Calculated properties

gas-phase dissociative ionization e⁻ + BMe2(NC4H8) → BMe(NC4H8) + CH3⁺ + 2 e⁻, ligand: pyrrolidino
functional: PBE0-D3(BJ)//ωB97X-D3(BJ)
remark: not checked against measurements
thermochemical threshold at 0 K: 14.26 eV

the gas-phase dissociative electron attachment e⁻ + Pd(NH2)(acac) → Pd(acac) + NH2⁻, acac: acetylacetonato
functional: r2SCAN-D4//ωB97X-D3(BJ)
remark: not checked against measurements
thermochemical threshold at 0 K: 1.82 eV

gas-phase ion-pair formation e⁻ + Y(OH)(OiPr)2 → Y(OH)(OiPr)⁺ + OiPr⁻ + e⁻
functional: PBE0-D3(BJ)//ωB97X-D3(BJ)
remark: not checked against measurements
thermochemical threshold at 0 K: 8.44 eV

gas-phase ion-pair formation e⁻ + SeMe(NHtBu) → SeMe⁻ + NHtBu⁺ (rearranged) + e⁻
functional: CCSD(T)//ωB97X-D3(BJ)
remark: not checked against measurements
thermochemical threshold at 0 K: 5.64 eV

gas-phase dissociative ionization e⁻ + InMe(NMe2)2 → InMe(NMe2) + NMe2⁺ (rearranged) + 2 e⁻
functional: ωB97M-V//ωB97X-D3(BJ)
remark: not checked against measurements
thermochemical threshold at 0 K: 8.25 eV

gas-phase dipolar dissociation e⁻ + ZrCl$_{4}$(PH$_{3}$) → ZrCl$_{4}$⁻ + PH$_{3}$⁺ + e⁻
functional: CCSD(T)//ωB97X-D3(BJ)
remark: not checked against measurements
thermochemical threshold at 0 K: 8.64 eV

gas-phase ion-pair formation e⁻ + GaBr3(SMe2) → GaBr2(SMe2)⁺ + Br⁻ + e⁻
functional: CCSD(T)//ωB97X-D3(BJ)
remark: not checked against measurements
thermochemical threshold at 0 K: 6.88 eV

the gas-phase dissociative ionization e⁻ + Sn(Me-amd)2 → Sn(Me-amd)⁺ + Me-amd + 2 e⁻, Me-amd: N,N'-dimethylacetamidinato
functional: B2GP-PLYP-D3(BJ)//ωB97X-D3(BJ)
remark: not checked against measurements
thermochemical threshold at 0 K: 8.86 eV